First-principles data

compound, theory, nearest-neighbor distance from adsorbate Ru to surface Ru [Å], "shortest C-Ru distance (adsorbate C, surface Ru) [Å]", longest intra-adsorbate Ru-C bond length [Å], longest C-C bond length in the adsorbate [Å], internal Ru-H bond length of the adsorbate [Å], internal C-H bond length of the adsorbate [Å]
Ru(C2H4)Cp(CO)2 adsorbed on Ru(0001), rev-vdW-DF2, 2.57, 2.04, 2.41, 1.49, 1.92, 1.16